Computed values

Sn₄ZnTe₅ (space group I4) was studied in DFT-HSE06, where its average DOS within approximately ±0.2 eV of the Fermi level equals 0.080 states/eV per atom.
Within DFT-r2SCAN, SrPbBrCl₃ (space group Pmm2) is found to have a volume per atom of 29.9 Å3/atom.
Within revTPSS, AlB₄P₃As₂ (space group R3m) (remark: doubtful: the gap is so narrow that the bands may be inverted) is found to have an orientationally averaged effective hole mass (harmonic average) of 0.376 m0.
Within HISS+SOC, SnSi₃CGe₃ (space group Pmm2) is found to have a calculated minimum direct energy gap of 0.860 eV and an orientationally averaged effective hole mass (harmonic average) of 0.177 m0.
Lu₃Se₂SF₃ (space group R32) was studied in optPBE-vdW, where its volume per atom equals 17.4 Å3/atom.
Within DFT-HSE06, WMoN (space group P2/m) is found to have an average DOS within approximately ±0.2 eV of the Fermi level of 0.407 states/eV per atom.
TiMo₂Ru₃ (space group P4/mmm) was studied in DFT-PBEsol, where its formation energy per atom equals -0.12 eV/atom.
Ga3AlP4 (space group P3m1) (on the lattice of Ga3AlAs4) was studied in r2SCAN0, where its calculated energy band gap equals 2.77 eV.
Within DFT-r2SCAN, D019 MoIr₃ is found to have a formation energy per atom of -0.35 eV/atom.
Sc₃AlO (space group Pm3̄m) was studied in PBEsol+SOC, where its average DOS within approximately ±0.4 eV of the Fermi level equals 0.663 states/eV per atom.
Cd₄SSeTe₂ (space group P3m1) was studied in OFR2, where its average electron effective mass equals 0.08 m0.
Nb5Mn (space group Cmmm) was studied in DFT-HSE06, where its θD from elastic constants equals 282.1 K.
ScAlN2 (space group P4/mmm) (+0.8% biaxial strain in the (001) plane) was studied in DFT-r2SCAN, where its softest optical mode frequency at q = 0 (negative if unstable) equals 107.0 cm-1.
CuInSiSe4 (space group I-4) was studied in TPSS, where its calculated energy band gap equals 1.09 eV.
Within DFT-HSE06, ScSnIO₆ (space group P312) is found to have a calculated energy band gap of 2.66 eV.
CaYIr₄ (space group F4̄3m) (+3% (001) biaxial strain, out-of-plane dimension fixed) was studied in DFT-PBEsol, where its softest optical mode frequency at q = 0 (negative if unstable) equals 44.25 cm-1.
Within DFT-HSE06, Ni₂AuCu (space group P4/mmm) is found to have a magnetic moment of 0.48 μB/atom.
Within HSEsol+SOC, CuBiOTe (space group P4/nmm) is found to have a volume per atom of 18.9 Å3/atom.
Within MACE-MPA-0 (machine-learned potential), PtNi₂Al (space group I4̄m2) is found to have a softest optical mode frequency at q = 0 (negative if unstable) of 125.4 cm-1.
TaRhCo₄ (space group F4̄3m) was studied in MACE-MPA-0 (machine-learned potential), where its formation energy per atom equals -0.18 eV/atom.
Nb₂PtPd₃ (space group Pmm2) was studied in DFT-PBEsol, where its bulk modulus K equals 234 GPa.
Ca₄AsSeSCl (space group I4̄m2) was studied in DFT-PBEsol (remark: doubtful), where its ε∞ (isotropic average) equals 6.181 and its polarization-averaged long-wavelength refractive index equals 2.486.
TaTi₂Ru (space group P4/mmm) was studied in DFT-PBEsol, where its formation energy per atom equals -0.36 eV/atom.
CdZn₃SeTe₃ (space group Pmm2) was studied in DFT-PBEsol, where its formation energy per atom equals -0.44 eV/atom.
Mg₄SnSe₂Te₃ (space group R3m) (biaxial ε∥ = -2%, (0001) plane) was studied in PET-OMat-S (machine-learned potential), where its softest optical mode frequency at q = 0 (negative if unstable) equals 46.01 cm-1.
Co2NiAl (space group P4/mmm) was studied in BEEF-vdW (remark: without LO-TO splitting), where its highest-frequency Γ mode without LO–TO splitting equals 339 cm-1.
Al₆WO₁₂ (space group R3̄) was studied in PBEsol+SOC (remark: doubtful), where its average electron effective mass equals 7.23 m0.
Within DFT-PBEsol, Zr₂AuAl₂ (space group P4/mbm) is found to have a formation energy per atom of -0.60 eV/atom.
Within DFT-r2SCAN, Co₂Ir₂Ni (space group Cm) is found to have a density ρ of 15.08 g/cm³, a ⟨dNN⟩ of 2.543 Å, a cell parameter a of 8.142 Å, a cell parameter along the b axis of 3.696 Å, a lattice constant c of 5.762 Å and a ∠(a, c) of the conventional cell of 134.6 °.
Within DFT-PBEsol, Be₂Si₂PBi₃ (space group C2) is found to have a θD from elastic constants of 278.4 K.
Au₂AgZn (space group P4/mmm) was studied in PET-OMAD-S (machine-learned potential), where its Voigt–Reuss–Hill shear modulus equals 26.08 GPa, its Young's modulus (Voigt–Reuss–Hill average) equals 73.41 GPa, its C11 equals 150.3 GPa, its C12 equals 120.3 GPa, its C13 equals 124.9 GPa and its C33 equals 149.1 GPa.
K3NaTe4O10 (space group Pm) was studied in MACE-MPA-0+D3(BJ) (machine-learned potential), where its formation energy per atom equals -1.42 eV/atom.